First-principles data

crystal  space group  system  functional  remark  result  experimental value
Zn4As2IBr  I-4  -1.6% biaxial strain in the (100) plane  r2SCAN  -  ε(0) 14.8  -
VRuIr2O8  Immm  -  SevenNet-0 (machine-learned potential)  -  V/N 10.8 Å³/atom  -
Sn$_{4}$SSe$_{3}$  R-3m, #166  [1-100] axis strained uniaxially by -3.6%  r2SCAN  without LO-TO splitting  maximum zone-center phonon frequency (no LO-TO splitting) 203 cm-1  -
K$_{2}$GaInO$_{4}$  P2/m, #10  -  HSE06  -  heat of formation -1.63 eV per atom  -
CaRuCoAs$_{2}$  I-4m2, #119  -  PBEsol  -  V/N 16.9 Å³/atom  -
CaGe$_{2}$Al$_{2}$  P4/nmm, #129  -  HSE06  -  calculated E$_{g}$ 0.00 eV  -
Ba$_{4}$AsBrCl$_{4}$  Cm, #8  -  HSE06  -  mean interatomic distance between bromine and its 4 nearest neighbouring atoms 3.305 angstrom; mean interatomic distance between chlorine and its 4 nearest neighbouring atoms 3.212 angstrom  -
In2PSb  P3m1  -  PBEsol  -  V/N 29.8 Å³/atom  -
In$_{4}$Sb$_{3}$Bi  P-43m, #215  under biaxial strain of +3% in the (001) plane  r2SCAN  -  mass per unit volume 5.802 g/cm³; mean distance to the closest neighbouring atom 2.881 angstrom; min. In–1NN distance 2.873 angstrom; longest In bond length in the first coordination shell 2.925 angstrom; strain perpendicular to the (001) plane -3.353 %  -
MgZnLa$_{4}$N$_{4}$  Cmmm, #65  -  PBEsol  doubtful: the cell and its end members may not have kept one structure  mixing enthalpy with respect to I4/mmm MgLa$_{2}$N$_{2}$ and I4/mmm ZnLa$_{2}$N$_{2}$ 8.534 meV atom⁻¹  -
La$_{2}$Ga$_{2}$Te$_{3}$Se  Pm, #6  -  PET-OMat-S (machine-learned potential)  -  bulk modulus K 49 GPa  -
GaN  P42/mnm  at 4 GPa  HSEsol  -  calculated minimum direct band gap 3.260 eV  GaN (wurtzite, P63mc) at ambient pressure: band gap 3.44 eV (300 K)
Zr$_{2}$CoNi  P2$_{1}$/m, #11  at 12 GPa  PBEsol  -  wavenumber of the lowest-lying optical phonon at the Brillouin zone centre (negative if imaginary) 101.3 cm-1  -
TaTe$_{2}$  P6$_{3}$/mmc, #194  constrained to the VTe$_{2}$ lattice  vdW-DF2  without LO-TO splitting  maximum zone-center phonon frequency (no LO-TO splitting) 193 cm-1  -
FeSi  P6/mmm, #191  -  r²SCAN+rVV10  -  V/N 12.8 Å³/atom  -
Y$_{2}$In  P6$_{3}$/mmc, #194  [1-100] axis strained uniaxially by +2.4%  HSE06  -  wavenumber of the lowest-lying optical phonon at the Brillouin zone centre (negative if imaginary) 67.77 cm-1  -